Rb2GeCl4Br2 in I4/mmm, neutral Cl vacancy, 36-atom cell, from the pure elements; MACE-MPA-0 (machine-learned potential); formation energy: 1.3 eV
Fr₂AsP₂ in Fmmm, no. 69, neutral P vacancy (V_{P}), 30-atom cell, μi = μi(pure element); PBEsol; formation energy: 1.6 eV